Simulation summary

formula & symmetry & case & functional & remark & result \\
\hline
(1 0 0)-oriented AgAlZr$_{2}$ surface & I4/mmm & 6.4 Å thick film & DFT (r2SCAN) & - & mean density of states in a window of roughly ±0.2 eV centred on E$_{F}$ 0.890 states/eV per atom \\
CoHf$_{5}$Ru$_{4}$ & P4/mmm & - & DFT (PBEsol) & - & mean density of states in a window of roughly ±0.2 eV centred on E$_{F}$ 0.412 states/eV per atom; Voigt–Reuss–Hill shear modulus 93.71 GPa; Young's modulus E in the Hill approximation 244.2 GPa; elastic stiffness constant C$_{11}$ 371.9 GPa; elastic stiffness constant C$_{12}$ 124.9 GPa; elastic stiffness constant C$_{13}$ 123.2 GPa \\
(1 0 1)-oriented PdRh$_{5}$ surface & P4/mmm & 10.4 Å thick film & hybrid DFT (HSE06) & - & mean density of states in a window of roughly ±0.2 eV centred on E$_{F}$ 0.919 states/eV per atom \\
(0 1 0)-oriented Al$_{2}$CuMgPd$_{2}$Y$_{3}$ surface & Amm2 & 18.5 Å thick film & DFT (r2SCAN) & - & mean density of states in a window of roughly ±0.2 eV centred on E$_{F}$ 0.631 states/eV per atom \\
Se$_{2}$Ti$_{3}$ & I4/mmm & - & mBEEF & - & mean density of states in a window of roughly ±0.2 eV centred on E$_{F}$ 0.406 states/eV per atom \\
Co3Ni2Si5 & P4/mmm & - & HISS & - & mean density of states in a window of roughly ±0.2 eV centred on E$_{F}$ 0.322 states/eV per atom \\
(0 0 1)-oriented BiPtSe surface & P2$_{1}$3 & 9.7 Å thick film & DFT (PBEsol) & - & mean density of states in a window of roughly ±0.2 eV centred on E$_{F}$ 0.401 states/eV per atom \\
(1 1 0)-oriented Co$_{5}$Fe surface & P4/mmm & 3.5 Å thick film & PBEsol+SOC & - & mean density of states in a window of roughly ±0.2 eV centred on E$_{F}$ 1.305 states/eV per atom; maximum site-projected spin moment 2.851 μ_B; maximum magnitude of the site-projected orbital moment 0.096 μ_B \\
(1 1 0)-oriented CuIr surface & P4/nmm & 7.7 Å thick film & DFT (PBEsol) & - & mean density of states in a window of roughly ±0.2 eV centred on E$_{F}$ 1.107 states/eV per atom \\
(1 1 0)-oriented Pt$_{3}$Ru$_{4}$ surface & I4/mmm & 9.5 Å thick film & DFT (r2SCAN) & - & mean density of states in a window of roughly ±0.2 eV centred on E$_{F}$ 1.072 states/eV per atom \\
(0 0 1)-oriented CaGa$_{2}$Ni surface & Cmcm & 17.2 Å thick film & r2SCAN+rVV10 & - & mean density of states in a window of roughly ±0.2 eV centred on E$_{F}$ 0.475 states/eV per atom \\
Pd7SnGe2 & I4/mmm & (100) surface, 8.0 Å film & DFT (PBEsol) & - & mean density of states in a window of roughly ±0.2 eV centred on E$_{F}$ 0.446 states/eV per atom \\
(1 1 0)-oriented Ti$_{2}$ZnZr$_{3}$ surface & P4/mmm & 4.3 Å thick film & hybrid DFT (HSE06) & - & mean density of states in a window of roughly ±0.2 eV centred on E$_{F}$ 0.703 states/eV per atom \\
(1 1 0)-oriented N$_{2}$VZr$_{2}$ surface & C2/m & 8.2 Å thick film & hybrid DFT (HSE06) & - & mean density of states in a window of roughly ±0.2 eV centred on E$_{F}$ 0.422 states/eV per atom \\
(1 0 0)-oriented PdV$_{2}$ surface & P4/nmm & 7.4 Å thick film & DFT (LDA) & - & mean density of states in a window of roughly ±0.2 eV centred on E$_{F}$ 1.297 states/eV per atom; spin polarisation near the Fermi level 1.87 %; maximum site-projected spin moment 1.527 μ_B \\
LaPd4In2 & I4/mmm & (101) surface, 13.1 Å film & hybrid DFT (HSE06) & - & mean density of states in a window of roughly ±0.2 eV centred on E$_{F}$ 0.370 states/eV per atom \\
Ru$_{2}$SiW & P4/mmm & - & hybrid DFT (HSE06) & - & mean density of states in a window of roughly ±0.2 eV centred on E$_{F}$ 0.372 states/eV per atom; average Fermi velocity 7.286 10⁵ m/s \\
AlCa$_{2}$Zn$_{3}$ & Cm & - & DFT (PBEsol) & - & mean density of states in a window of roughly ±0.2 eV centred on E$_{F}$ 0.468 states/eV per atom; Voigt–Reuss–Hill shear modulus 32.13 GPa; Young's modulus E in the Hill approximation 80.04 GPa; isotropic Poisson ratio (VRH) 0.246; longitudinal acoustic velocity (polycrystalline average) 4.832 km/s; v$_{t}$ (polycrystal) 2.806 km/s \\
(1 1 0)-oriented AlSc$_{2}$Y surface & P4mm & 9.4 Å thick film & DFT (LDA) & - & mean density of states in a window of roughly ±0.2 eV centred on E$_{F}$ 1.298 states/eV per atom \\
MgRh4Zn3 & R-3m & (11-20) surface, 10.6 Å film & DFT (LDA) & - & mean density of states in a window of roughly ±0.2 eV centred on E$_{F}$ 0.967 states/eV per atom \\
(1 0 0)-oriented GaGePt$_{2}$Sr surface & P4/nmm & 8.6 Å thick film & TM & - & mean density of states in a window of roughly ±0.2 eV centred on E$_{F}$ 0.572 states/eV per atom \\
(1 0 0)-oriented Fe$_{3}$Pt surface & I4/mmm & 9.1 Å thick film & DFT (r2SCAN) & - & mean density of states in a window of roughly ±0.2 eV centred on E$_{F}$ 0.808 states/eV per atom; spin polarisation near the Fermi level -58.67 %; maximum site-projected spin moment 3.321 μ_B \\
Mg$_{2}$Pd$_{4}$Sc$_{3}$ & - & (0001)-oriented film, ca. 9 Å thick, in the ordered crystal's own setting & rev-vdW-DF2 & - & mean density of states in a window of roughly ±0.2 eV centred on E$_{F}$ 0.698 states/eV per atom \\
Pd$_{5}$Sn & C2/m & - & DFT (PBEsol) & - & mean density of states in a window of roughly ±0.2 eV centred on E$_{F}$ 0.730 states/eV per atom \\
(11-20)-oriented CIrV$_{2}$ surface & R3m & 8.5 Å thick film & DFT (r2SCAN) & - & mean density of states in a window of roughly ±0.2 eV centred on E$_{F}$ 0.791 states/eV per atom \\
(1 1 0)-oriented AgAuTa surface & P4/nmm & 4.0 Å thick film & hybrid DFT (HSE06) & - & mean density of states in a window of roughly ±0.2 eV centred on E$_{F}$ 0.455 states/eV per atom \\
(0 0 1)-oriented As$_{2}$SSc$_{3}$ surface & Immm & 11.3 Å thick film & DFT (PBEsol) & - & mean density of states in a window of roughly ±0.2 eV centred on E$_{F}$ 0.472 states/eV per atom \\
Mn2Ag2AsS6 & C2/m & (110) surface, 15.2 Å film & hybrid DFT (HSE06) & not the ground state & mean density of states in a window of roughly ±0.2 eV centred on E$_{F}$ 0.163 states/eV per atom; spin polarisation near the Fermi level 93.30 %; maximum site-projected spin moment 3.747 μ_B \\
YAuBi2 & - & (101) film, about 8 Å thick ({112} on the underlying tetragonal axes), with P for the outermost Bi & DFT (PBEsol) & - & mean density of states in a window of roughly ±0.2 eV centred on E$_{F}$ 0.499 states/eV per atom \\
(0 1 0)-oriented NTiZr$_{2}$ surface & Immm & 4.1 Å thick film & DFT (r2SCAN) & - & mean density of states in a window of roughly ±0.2 eV centred on E$_{F}$ 0.649 states/eV per atom \\
BaCuO2 & P3121 & (10-10) surface, 11.4 Å film & hybrid DFT (HSE06) & - & mean density of states in a window of roughly ±0.2 eV centred on E$_{F}$ 0.285 states/eV per atom \\
ScZn$_{6}$Zr$_{2}$ & - & (10-10)-oriented film, ~13 Å thick ({11-20} of the parent hexagonal lattice), outermost Zn replaced by Mg & DFT (r2SCAN) & - & mean density of states in a window of roughly ±0.2 eV centred on E$_{F}$ 0.771 states/eV per atom \\